Calculated properties

Calculations on a surface Al atom (bonded to 3 O, and to C of the adsorbate; 0.7 Å above the adsorbate-free surface's top heavy atom) beside reacted SiMe3(OMe) (split into C3H9OSi (on Al and O) and CH3 (on Al)) on clean α-Al2O3(0001) (θ = 0.73 nm⁻²) with r²SCAN ΔSCF on r²SCAN+rVV10 geometries (remark: its lab check passed, but had no case like this; other products may be lower) yield an aluminum 2p3/2 core-electron binding energy shift (ΔCEBE) from the same level in the substrate of -0.71 eV, an Al 2p3/2 CLS in the initial-state approximation, relative to the substrate peak of -0.96 eV and a ΔBE_final(Al 2p3/2) vs. substrate peak of 0.25 eV. With RPBE ΔSCF on r²SCAN+rVV10 geometries, we obtain for a surface Al atom (bonded to 6 Ru and 4 Al, and to 2 Co of the adsorbate; 0.1 Å below the adsorbate-free surface's top heavy atom) beside reacted dicobalt hexacarbonyl tert-butylacetylene (split into C10H9Co2O4 (on Al and Ru), 2 × CO (on Ru) and H (on Ru)) on pristine RuAl (110) facet (θ = 1.00 nm⁻²) (remark: its lab check passed, but had no case like this; other products may be lower) an aluminum 2p3/2 core-electron binding energy shift (ΔCEBE) from the same level in the substrate of 0.39 eV.